Calculated properties

Crystal, Case, Functional, Remark, Oxygen 1s core-level binding energy minus its mean value in the film without defects [eV]
amorphous InGaZnO4 of low density (5.53 g/cm³), "O atom (neighbours Zn at 1.88 Å (which has 3 O), Ga at 1.89 Å (4 O), Zn at 2.07 Å (4 O), Zn at 2.09 Å (4 O); 2.21 Å from the defect) at an O vacancy (charge +2; the missing O was bonded to 2 Ga and 3 Zn; nearest metals Zn at 2.1 Å, Ga at 2.2 Å, Zn at 2.4 Å, Zn at 2.4 Å and Ga at 2.8 Å)", LAK ΔSCF on r2SCAN geometries, "not checked against measurements; a learned potential made the glass; includes a lasting rearrangement of the glass; without the cell's charged background, about 0.2 eV higher per unit of positive charge", 1.09